Computed values

According to DFT-r2SCAN, a regular Si-Si bond with added O near the interface of SiO2 on Si0.75Ge0.25(001) strained to Si (depth in Si0.75Ge0.25 = 1.6 Å, relative to interface 1) (remark: one site in one model; not checked against measurements) has a final-minus-initial energy of the passivation reaction, exchanging atoms with molecular O2, at EF = Ev + Eg/2 of Si0.75Ge0.25 of -4.46 eV and a passivation reaction energy (negative if exothermic) from H2O, releasing H2 (Fermi level at mid-gap of Si0.75Ge0.25) of -1.97 eV.
According to DFT-HSE06, a Si dangling bond (backed by three O) with added O near the interface of nitrided SiO2 on Si(001) (within non-crystalline SiO2, 5.9 Å from interface no. 1) (remark: one site in one model; the site was built around H, so may be tight; a lower structure may be missing; the passivant also bonds to other atoms; not checked against measurements) has a defect passivation energy with chemical potentials set by O2 molecules (Fermi energy at Si midgap, negative if exothermic) of -3.59 eV and a passivation energy ΔE_pass with H2O as precursor and H2 as by-product (negative = exothermic), EF at midgap of Si of -0.98 eV.
At the DFT-r2SCAN level, the O-decorated V_N near the interface between Al2SiO5 and GaN(0001) (at a depth of 1.5 Å in GaN, measured from interface 1 between its Ga face (0001) and Al2SiO5) (remark: one site in one model; the defect moves or rebonds away from this site; includes a wider rearrangement of the stack; not checked against measurements) shows a final-minus-initial energy of the passivation reaction, exchanging atoms with molecular O2, at EF = Ev + Eg/2 of GaN of -3.53 eV and a passivation reaction energy (negative if exothermic) from H2O, releasing H2 (Fermi level at mid-gap of GaN) of -1.04 eV.